Compound; Case; Functional; Remark; EB(C 1s) (EF = 0, calibrated to one experimental line) [eV]
bare Ta(110); "C atom (in C5H12AlO; bonded to 3 H and C, and to Ta of the surface) of reacted AlMe2(OiPr) (split into C5H12AlO (on Ta) and H (on Ta)), coverage 0.81 per nm²"; PBEsol ΔSCF on r2SCAN+rVV10 geometries; "its lab check passed, but had no case like this; other products may be lower"; 284.69